Crystal  Symmetry  System  Method  Remark  Binding energy (positive if they attract) (N_O(+5) + Nb_Hf(+1) → N_O–Nb_Hf(+6)) [eV]
monoclinic HfO₂  #14  (N_O + Nb_Hf) complex  PBE0  N_O–Nb_Hf(+6) may not be converged; N_O(+5) may not be converged  -0.88